Calculated properties

RPBE-D3(0) on r²SCAN+rVV10 geometries gives one H2 molecule on free-standing monolayer 1H-MoSe2 with a vacancy of one Mo and three of its Se neighbours (cut from the upper face) (remark: r2SCAN+rVV10 missed its lab check on the few such cases measured; the defect has reconstructed, with an atom moved to another site; one such state, which may not be the lowest) a dissociative chemisorption energy relative to the free gas molecule of -0.265 eV.
RPBE-D3(0) on r²SCAN+rVV10 geometries gives a single NO molecule on freestanding graphene with a pore formed by removing one six-carbon ring and capping each of the 6 edge atoms with one H (remark: r2SCAN+rVV10 missed its lab check on the few such cases measured; bonds of the sheet break open; the molecule pulls one of the sheet's atoms from its place; one such state, which may not be the lowest) an E(chemisorbed) − E(free gas) of 0.528 eV.